PBEsol on HSE06 geometries run on amorphous HfO2 on amorphous InGaZnO4, Ga vacancy with added 2 H (charge +2; spin moment 1 μB; 2.3 Å into the amorphous InGaZnO4 from the interface; nearest its centre are O at 1.7 Å, O at 2.0 Å and H at 2.3 Å) in a stack (remark: atoms' shifts narrowly missed their lab check; one small model of the interface; includes a wider rearrangement of the stack; atoms move off their sites) finished: defect-induced initial-state O 1s CLS of a single atom at 1.7 Å from the centre of the defect = 3.58 eV, defect-induced initial-state O 1s CLS of a single atom at 2.0 Å from the centre of the defect = 3.73 eV, defect-induced initial-state O 1s CLS of a single atom at 2.5 Å from the centre of the defect = 0.14 eV, defect-induced initial-state In 3d CLS of a single atom at 2.7 Å from the centre of the defect = 0.45 eV, defect-induced initial-state O 1s CLS of a single atom at 2.8 Å from the centre of the defect = 0.35 eV, initial-state O 1s core-level shift (CLS) in binding energy due to the defect for a single atom at 2.9 Å from its centre (3rd highest in value of 3 inequivalent sites there) = -0.23 eV